According to r2SCAN+D3(BJ), a 2D sheet of Hf₂TaS₅Te (Cm) (number of layers: 2) has an energy of cleavage of 0.37 J/m2.